NiNb$_4$Zr$_4$ in I4/mmm
functional: DFT (PBEsol)
remark: doubtful: the cell and its end members may not have kept one structure
mixing enthalpy with respect to I4/mmm Zr$_8$Ni and I4/mmm Nb$_8$Ni: 115.9 meV per atom

NiNbZr$_7$ in Fmm2
functional: DFT (PBEsol)
remark: doubtful: the cell and its end members may not have kept one structure
mixing enthalpy with respect to I4/mmm Zr$_8$Ni and I4/mmm Nb$_8$Ni: 42.24 meV per atom